DFT results

Calculations on Nb3SeO8 (C2/m) with HSE06+D3(BJ) yield a mean density of states in a window of roughly ±0.4 eV centred on EF of 0.322 states/eV per atom.